DFT results

rev-vdW-DF2 gives the dissociation of Ta(CH3)(NH3)Cl2* into Ta(CH3)(NH2)Cl2* and H* on N-terminated ε-TaN(10-11) (remark: this method missed its lab check) an activation barrier from the adsorbed reactant of 0.96 eV.
rev-vdW-DF2 gives the reaction Ti(CH3)Cl3* → TiCl3* + CH3* on Al-terminated γ-TiAl(110) precovered with 3.7 CH3CH(CH2)CH3 per nm² (1.37 nm² cell) (remark: this method missed its lab check on clean surfaces' barriers; the saddle has no imaginary mode on a rigid slab; the layer rearranges into a higher form than its reference, and a lower one may exist; may include a further rebuilding of the surface) an energy of the transition state less that on the clean surface, both relative to the gas of 1.90 eV.
HISS gives Os at the Ge position in rutile GeO2 (net spin 3 μB at charge +1 and 2 μB at charge 0) (remark: the spin is unsure) a mass-weighted displacement ΔQ between the charge states (+1/0) of 1.00 amu^½ Å and a largest displacement of an atom between the charge states (+1/0) of 0.05 Å.
transition-state theory on r²SCAN+rVV10 gives the Mg monomer at an A step (square microfacet) on Re(0001) (remark: this method missed its lab check on barriers) a rate per path of descending the step by a hop (25 °C) of 31000 s⁻¹, a rate per path of descending the step by a hop (100 °C) of 1.2e+06 s⁻¹, a rate per path of descending the step by a hop (250 °C) of 8.6e+07 s⁻¹ and a rate per path of descending the step by a hop (400 °C) of 8.9e+08 s⁻¹.
rev-vdW-DF2 gives the reaction Al(N(CH3)2)2I* → Al(N(CH3)2)I* + N(CH3)2* on Al/Cu-terminated η2-CuAl(001) (axes b < c < a) (remark: this method puts whole depositions too far uphill) a reaction energy (each species adsorbed separately) of 0.30 eV.
r²SCAN+rVV10 gives SiH3(NiPr2) adsorbed on bare Cu(100) (coverage 0.99 per nm², intact) (remark: at best metastable, as a reacted form is lower in r2SCAN+rVV10) a deformation energy of the surface of 0.16 eV, a deformation energy of the adsorbate of 2.40 eV, an interaction energy of the deformed adsorbate and surface of -3.90 eV and a nonlocal dispersion term of the adsorption energy of -0.75 eV.
rev-vdW-DF2 on r²SCAN+rVV10 geometries predicts that the reaction Si-F + H2S → Si-SH + HF of one molecule with one Si-F bond in amorphous silicon oxyfluoride (SiOF) whose F atomic fraction is 7% (represented by Si36F8O68) (lowest found in a search over such bonds) (remark: barely checked against measurements; the glass is a bond-switching model; probably about 0.2 eV too low, to judge by coupled cluster on molecules) has a transition-state energy (relative to the free gas and the empty glass) of 1.29 eV.
RPBE//rev-vdW-DF2 gives (CH3)2NNH2 adsorbed on the Mo(110) surface with 2.3 preadsorbed Cp ligands per nm² (1.75 nm² cell) (remark: the same calculation in rev-vdW-DF2 missed its lab check on clean surfaces) an adsorption energy (negative if bound) of 0.43 eV.
GGA-PBEsol predicts that Sn substituting for Ni at the (011) twin boundary in MnP-type NiSi (one solute atom per 0.66 nm²) (remark: not checked against measurements) has a segregation energy from a substitutional site in bulk NiSi (negative if bound) (most stable site) of -0.91 eV.
ωB97M-V/SMD//B3LYP-D4 predicts that the attack of aqueous F⁻, accompanied by NH4⁺, on SiGe (modeled by the SiH(OH)2-GeH3 cluster) with rupture of the Si–Ge bond (3 further explicit waters, etchant at 1 mol/L, its parts already together, associative path) (remark: this method missed its lab check) has an electronic energy of the reactant complex relative to the separated reactants of -54.0 kJ/mol, an electronic energy of the first transition state relative to the separated reactants (Si-F forms) of -29.8 kJ/mol, an electronic energy of the first intermediate relative to the separated reactants (adduct) of -45.9 kJ/mol, an electronic energy of the second transition state relative to the separated reactants (Si-Ge breaks) of -37.6 kJ/mol, an electronic energy of the second intermediate relative to the separated reactants (with the bond broken and a new group on the center) of -56.7 kJ/mol and an electronic energy of the third transition state relative to the separated reactants (H transfer) of -36.5 kJ/mol.
optB86b-vdW on r²SCAN geometries gives a neutral Ti vacancy in TiSi (Pnma) (remark: not checked against measurements) a formation energy (against bulk Ti) of 3.26 eV.
r²SCAN+rVV10 predicts that the etch step *Ga + *NH + HF(g) + NH3(g) → *Ga-F + *NH-H + NH3(g) (HF splitting its H-F bond over Ga and NH, with NH3 as the proton's relay) on GaN(10-10) with each surface Ga terminated by one F and each surface N by one H (0.99 nm² cell) (remark: the saddle covers only a later part of the step; so low a frequency is only rough) has a lower bound on the transition state's imaginary frequency of 150 cm-1.